Computed values

Within HSE06, a W_i center in sellaite (magnesium fluoride) is found to have a nearest-neighbour W–F distance, charge state -1 of 2.27 angstrom and a nearest-neighbour W–F distance, charge state -2 of 2.29 angstrom.